We ran r2SCAN meta-GGA on ReBe2 (P63/mmc) and found that its reflectance (450 nm) is 51 %, its reflectance (550 nm) is 62 %, its reflectance (633 nm) is 60 % and its reflectance (650 nm) is 60 %.
When V6PtSn (Pm-3) is calculated with r2SCAN meta-GGA, the net magnetic moment is 0.0 μB per atom.
When Ba4SrTa3O12 (Im-3m) is calculated with r2SCAN meta-GGA, the plasma frequency is 2.07 eV, the rms Fermi velocity is 2.87 ×10⁵ m/s and the resistivity times mean free path is 35.0 ×10⁻¹⁶ Ω m².
We ran r2SCAN meta-GGA on O19 Sb6 Sr4 (I23) and found that its mean Bader charge (Sr) is 1.67 e, its mean Bader charge (Sb) is 3.08 e and its mean Bader charge (O) is -1.32 e.
When thallous selenide (P-3m1) is calculated with r2SCAN+rVV10, the mean Bader basin volume (Tl) is 30.9 Å³ and the mean Bader basin volume (Se) is 32.7 Å³.
We ran r2SCAN meta-GGA on ScPd3Al2 (P4/mmm) and found that its unscreened plasma energy of free electrons is 5.88 eV, its least unscreened plasma energy over polarisations is 4.41 eV, its lowest plasmon is 15.23 eV, its plasmonic quality −ε1/ε2 at 633 nm is 0.98, its sunlight absorbed by an opaque piece is 36 % and its daylight through a 10 nm film is 50 %.
When Mo4 Nb3 Ti1 (Pmmm) is calculated with r2SCAN meta-GGA, the elastic constant (C44) is 94.0 GPa, the elastic constant (C55) is 43.0 GPa and the elastic constant (C66) is 32.5 GPa.
When Mg1 Zn1 Zr1 (I4mm) is calculated with r2SCAN meta-GGA, the magnetisation is 0.099 T and the spin polarisation at Fermi level is -30 %.